DFT results

| crystal | symmetry | case | functional | result |
|---|---|---|---|---|
| CaF$_{12}$Sb$_{2}$ | #2 | - | HSE06+D3 | cell length a 5.321 Å; lattice constant b 5.819 Å; unit-cell edge length c 8.907 Å; ρ 3.655 g cm⁻³; average nearest-neighbor distance 1.920 Å; mean layer spacing 8.453 Å |
| Ga$_{3}$PtY$_{3}$ | #2 | Ge at the Ga position (Ge$_\text{Ga}$) (next to 1 Ga and 3 Pt), 1 in 12 | r2SCAN | cell length a 4.328 Å; lattice constant b 5.748 Å; unit-cell edge length c 13.57 Å; mean distance between the dopant and its 4 nearest neighbours 2.660 Å; relative change in mean atomic volume -0.173 % |
| Al$_{2}$WZn | #139 | - | r2SCAN | cell length a 3.765 Å; unit-cell edge length c 8.233 Å |
| Fe2NiZnN | P4/mmm | - | r2SCAN | cell length a 3.767 Å; unit-cell edge length c 3.810 Å |
| ScInGaN3 | P-3m1 | - | r2SCAN | cell length a 3.171 Å; unit-cell edge length c 15.33 Å |
| anatase (O$_{2}$Ti) | - | Se at the Ti position (Se$_\text{Ti}$), 1 in 10 | PBEsol | cell length a 3.801 Å; unit-cell edge length c 9.607 Å; mean distance between the dopant and its 6 nearest neighbours 2.038 Å; relative change in mean atomic volume 2.206 % |
| Hg$_{4}$Se$_{6}$Si | #9 | - | HSE06 | cell length a 13.05 Å; lattice constant b 7.531 Å; unit-cell edge length c 13.01 Å |
| As$_{2}$BaGeO$_{8}$ | #12 | - | HSE06 | cell length a 8.183 Å; lattice constant b 5.316 Å; unit-cell edge length c 7.840 Å |
| Ag$_{5}$Mg$_{5}$Zn$_{2}$ | #12 | Sn at the Zn position (Sn$_\text{Zn}$), 1 in 6 | r2SCAN | cell length a 7.986 Å; lattice constant b 4.598 Å; unit-cell edge length c 12.34 Å; mean distance between the dopant and its 11 nearest neighbours 2.995 Å; relative change in mean atomic volume 1.940 % |
| Ge$_{2}$N$_{4}$Sn | #122 | Bi at the Sn position (Bi$_\text{Sn}$), 1 in 4 | r2SCAN | cell length a 7.068 Å; unit-cell edge length c 7.107 Å; mean distance between the dopant and its 4 nearest neighbours 2.194 Å; relative change in mean atomic volume 2.171 % |
| AgAu$_{2}$ | #139 | Cd at the Ag position (Cd$_\text{Ag}$), 1 in 9 | r2SCAN | cell length a 2.873 Å; unit-cell edge length c 12.73 Å; mean distance between the dopant and its 12 nearest neighbours 2.913 Å; relative change in mean atomic volume 0.544 % |
| Mo$_{6}$Ta$_{2}$Ti | #162 | Ag at the Mo position (Ag$_\text{Mo}$), 1 in 18 | r2SCAN | cell length a 7.726 Å; unit-cell edge length c 2.818 Å; mean distance between the dopant and its 8 nearest neighbours 2.788 Å; relative change in mean atomic volume 0.548 % |
| CmO2 | Fm-3m | - | PBEsol | cell length a 5.358 Å; ρ 12.05 g cm⁻³; average nearest-neighbor distance 2.320 Å; shortest nearest-neighbor distance 2.320 Å |
| ordered AlP$_{0.4}$As$_{0.4}$Sb$_{0.2}$ | #8 | Sn at the Al position (Sn$_\text{Al}$) (next to 1 As and 3 P), 1 in 15 | r2SCAN | cell length a 7.041 Å; lattice constant b 4.064 Å; unit-cell edge length c 16.62 Å; mean distance between the dopant and its 4 nearest neighbours 2.662 Å; relative change in mean atomic volume 1.936 % |
| C$_{2}$PSbTi$_{4}$ | #187 | - | r2SCAN | cell length a 3.208 Å; unit-cell edge length c 12.33 Å |
| ordered Sc$_{0.625}$In$_{0.25}$Ga$_{0.125}$N | #8 | P at the N position (P$_\text{N}$) (site 7 of 8), 1 in 32 | r2SCAN | cell length a 20.83 Å; lattice constant b 3.241 Å; unit-cell edge length c 5.574 Å; mean distance between the dopant and its 6 nearest neighbours 2.443 Å; relative change in mean atomic volume 2.345 % |
| GdTe$_{3}$ | - | Br at the Te position (Br$_\text{Te}$) (6-fold site) in a sheet, 1 in 24 | PBEsol | cell length a 4.295 Å; vertical distance between the top and bottom atoms 9.099 Å; mean distance between the dopant and its 6 nearest neighbours 3.093 Å; areal strain based on area per atom 0.132 % |
| Mo$_{5}$V$_{3}$ | #123 | Ti at the vanadium position (Ti$_\text{V}$) (site 2 of 2), 16.7% Ti | r2SCAN | cell length a 3.090 Å; unit-cell edge length c 12.38 Å; mean distance between the dopant and its 8 nearest neighbours 2.696 Å; relative change in mean atomic volume 0.922 % |
| AlNb$_{2}$V$_{3}$ | #166 | - | r2SCAN | cell length a 4.902 Å; unit-cell edge length c 13.15 Å |
| Cs2PoBr6 | Fm-3m | Al substituting for Po, 1 in 4 | r2SCAN | cell length a 11.06 Å; mean distance between the dopant and its 6 nearest neighbours 2.503 Å; relative change in mean atomic volume -2.468 % |
| Mg$_{4}$PdZn$_{2}$ | #166 | In at the Mg position (In$_\text{Mg}$) (7-fold site), 1 in 16 | r2SCAN | cell length a 4.543 Å; unit-cell edge length c 21.86 Å; mean distance between the dopant and its 7 nearest neighbours 2.795 Å; relative change in mean atomic volume 0.749 % |
| cubic Laves phase Pt$_{2}$Pu | - | Al at the Pt position (Al$_\text{Pt}$), 1 in 16 | PBEsol | cell length a 7.598 Å; mean distance between the dopant and its 6 nearest neighbours 2.565 Å; relative change in mean atomic volume -0.094 % |
| Al$_{2}$CoCu$_{2}$ | #160 | - | r2SCAN | cell length a 2.684 Å; unit-cell edge length c 30.88 Å |
| AgCdKSe$_{2}$ | #2 | Li at the Ag position (Li$_\text{Ag}$) (site 2 of 2), 1 in 6 | PBEsol | cell length a 5.707 Å; lattice constant b 6.955 Å; unit-cell edge length c 7.319 Å; mean distance between the dopant and its 2 nearest neighbours 2.361 Å; relative change in mean atomic volume -0.147 % |